rev-vdW-DF2 predicts that the reaction TiF* + H* → Ti* + HF* on Si/Ti-terminated Ti5Si3(0001) has a Ti-F separation at the saddle point for the dissociating bond of 3.27 Å, a F-H bond length in the transition state (forming bond) of 1.11 Å, a magnitude of the TS imaginary frequency with the slab atoms held fixed of 473 cm^-1, a total net Bader charge of the adsorbed species in the TS geometry of 0.53 e and a ZPE(TS) − ZPE(reactant state) of -0.08 eV.